Simulation summary

At the band alignment in G0W0 (on r2SCAN's bands) level, the (110) surface of Pb3SnTe4 (P4/mmm) shows an ionization energy (G0W0) of 4.71 eV and an EA (G0W0, most stable surface) of 4.01 eV.

At the r2SCAN+rVV10 level, Ba2BiTaO6 (C2/m) shows a mass per unit volume of 8.08 g/cc, a formation energy ΔE_cp relative to the most competing phases of 4 meV per atom and a cohesive energy E_c of 6.05 eV per atom.

At the r²SCAN level, the (10-10) surface of LaRh3 (P63/mmc) shows a specific surface energy of 1.7 J/m².

At the r²SCAN level, the (001) surface plane of dihafnium sulfide (C2/m, #12) (remark: on (001), with the saddle 0.48 eV below the gas) shows a r2SCAN E_act for surface dissociation of H2O (gas-phase initial state) of 0.00 eV.

At the r²SCAN level, monoclinic Ag2Mo2O7 (P21/c) shows a magnetic moment of 0.0 μB/atom.

At the PBEsol level, Ta4C2N (R-3m) shows a V/N of 12 A^3/atom.

According to r²SCAN, Cu2ZnSiTe4 (I-4) has a mass per unit volume of 5.71 g/cc, a formation energy ΔE_cp relative to the most competing phases of 9 meV per atom and a cohesive energy E_c of 3.11 eV per atom. Experiment gives Cu2ZnSiTe4 (stannite, I-42m) a density of 5.77 g/cm³ (300 K, X-ray).

According to r²SCAN, barium zinc oxide (Cmcm, #63) has a high-frequency dielectric constant ε_∞ (r2SCAN) of 4.13.

At the r2SCAN (on a learned potential's structures, which DFT didn't relax again where its forces were small, with any size correction from that potential's own relaxations) level, TmVO4 (I41/amd) (ion: Cu, by: interstitial, directions: 1) shows a lowest energy barrier for long-range migration of interstitial Cu of 0.042 eV.

According to r²SCAN, Sm3Cu4Sn4 (Immm, #71) has a V/N of 21 A^3/atom.

According to r2SCAN+rVV10, CdZn4Te4S (Imm2) has a ΔE_f of -0.6 eV per atom.

At the HSEsol level, Mg15CdTe8S8 (C2, #5) shows a magnetic moment of 0.0 μB/atom.

At the HSE06 level, rubidium lanthanum tungstate (C2/m, #12) shows a calculated smallest direct gap of 5.24 eV.

At the r2SCAN+rVV10 level, HgSn2As2 (C2/m, #12) (nonmagnetic calculation) shows a V/N of 26 A^3/atom.

At the r²SCAN level, Sc2RuHg (Fm-3m) shows a mass per unit volume of 8.74 g/cc, a formation energy ΔE_cp relative to the most competing phases of 141 meV per atom, a cohesive energy E_c of 4.18 eV per atom and a total density of states (TDOS) at E_F of 0.61 per eV per atom.

According to r2SCAN, with faces that a learned potential relaxed and DFT didn't, Sr16V12O39 (P1, #1) has a 5 nm particle formation energy from slabs optimized with a machine learning potential rather than DFT of -2.917 eV per atom.